Q: What does r2SCAN meta-GGA give for TiNbMo2 (Fm-3m)?
A: The enthalpy of formation is -0.08 eV per atom.

Task: estimate the r²SCAN+rVV10 result for TlCeHgTe3 (Cmcm).
Answer: enthalpy of formation -0.89 eV per atom

Task: estimate the r²SCAN+rVV10 result for Tl2Sc2USe6 (C2/m).
Answer: enthalpy of formation -1.46 eV per atom

Task: estimate the r2SCAN meta-GGA result for Co1 In1 Zn1 (Pmmm, no. 47).
Answer: enthalpy of formation 0.04 eV per atom

Task: estimate the r2SCAN meta-GGA result for O12 P4 Ti1 (C2/c, no. 15).
Answer: enthalpy of formation -2.42 eV per atom

Task: estimate the r2SCAN meta-GGA result for Ir7 Sc4 Si6 (Im-3m, no. 229).
Answer: enthalpy of formation -1.13 eV per atom

Q: What does r2SCAN meta-GGA give for Li2AgAl2 (R-3m)?
A: The enthalpy of formation is -0.23 eV per atom.

Q: What does r2SCAN meta-GGA give for tetragonal Nd2MoO6 (I41/acd, no. 142)?
A: The enthalpy of formation is -3.12 eV per atom.

Q: What does r2SCAN meta-GGA give for Al1 Ba1 In2 (Cmcm, no. 63)?
A: The enthalpy of formation is -0.39 eV per atom.

Q: What does r²SCAN+rVV10 give for Eu2 I2 S1 (R-3m, no. 166)?
A: The enthalpy of formation is -2.07 eV per atom.

Q: What does r2SCAN meta-GGA give for Sc2Rh2GaAl3 (Cm)?
A: The enthalpy of formation is -0.85 eV per atom.

Task: estimate the r2SCAN meta-GGA result for Ir1 Mo1 Ni2 (I-4m2, no. 119).
Answer: enthalpy of formation -0.16 eV per atom

Task: estimate the r2SCAN meta-GGA result for In1 La2 Pt3 Zn4 (P-4m2, no. 115).
Answer: enthalpy of formation -0.79 eV per atom

Q: What does r2SCAN meta-GGA give for Th2S5 (Pbcn)?
A: The enthalpy of formation is -2.00 eV per atom.

Q: What does r2SCAN meta-GGA give for Au1 Ca1 Sr2 (Cmcm, no. 63)?
A: The enthalpy of formation is -0.45 eV per atom.

Q: What does r2SCAN meta-GGA give for Cd1 F6 Li1 Pd1 (P42nm, no. 102)?
A: The enthalpy of formation is -2.16 eV per atom.

Q: What does r2SCAN meta-GGA give for Ga2 Ir1 Ni9 (P4/mmm, no. 123)?
A: The enthalpy of formation is -0.17 eV per atom.

Task: estimate the r2SCAN meta-GGA result for Al2 Ge2 Ra3 (Immm, no. 71).
Answer: enthalpy of formation -0.45 eV per atom

Q: What does r2SCAN meta-GGA give for Ti4InC2S (P-6m2)?
A: The enthalpy of formation is -1.11 eV per atom.

Task: estimate the r2SCAN meta-GGA result for freieslebenite (AgPbSbS3).
Answer: enthalpy of formation -0.35 eV per atom

Task: estimate the r2SCAN meta-GGA result for Ca1 Eu2 O6 Re1 (P21/c, no. 14).
Answer: enthalpy of formation -2.81 eV per atom

Q: What does r²SCAN+rVV10 give for Np2 Rb2 S6 Ti1 (C2/m, no. 12)?
A: The enthalpy of formation is -1.79 eV per atom.

Task: estimate the r2SCAN meta-GGA result for Ag5 Al4 Ga2 (C2/m, no. 12).
Answer: enthalpy of formation 0.07 eV per atom

Task: estimate the r²SCAN+rVV10 result for C12H16BrFN2Pd (P-1, no. 2).
Answer: enthalpy of formation -0.15 eV per atom